{"compound": "gaseous Ru(acac)2(CO)", "system": "name: bis(acetylacetonato)(carbonyl)ruthenium", "method": "binary-encounter-Bethe (BEB) theory on Hartree-Fock orbitals with an ωB97M-V threshold", "remark": "not checked against measurements; Hartree-Fock's electronic state may differ from DFT's", "electron-impact ionization rate coefficient (Maxwellian electrons, kT = 2 eV) [m³/s]": 1e-15, "electron-impact ionization rate coefficient (Maxwellian electrons, kT = 3 eV) [m³/s]": 6.7e-15, "electron-impact ionization rate coefficient (Maxwellian electrons, kT = 5 eV) [m³/s]": 4.1e-14, "electron-impact ionization rate coefficient (Maxwellian electrons, kT = 10 eV) [m³/s]": 2.2e-13}
{"compound": "reaction [Mg(H₂O)₆]²⁺ + C₆H₄O₂²⁻ ⇌ [Mg(C₆H₄O₂)(H₂O)₄] + 2 H₂O in aqueous solution", "system": "ligand, in any protonation state: catecholate", "method": "LC-ωPBE-D3(BJ)/SMD//B3LYP-D4 with no outer waters", "remark": "the same calculation in ωB97M-V/SMD missed its lab check; the method's mean absolute error on like measurements is 8.8 log units", "log10 of the binding constant at 25 °C": 20.7}